First-principles data

crystal & theory & remark & computed band gap E_g [eV] \\
\hline
α-FeO₄S & DFT-PBE & doubtful: the gap is so narrow that the bands may be crossed or inverted & 0.05 \\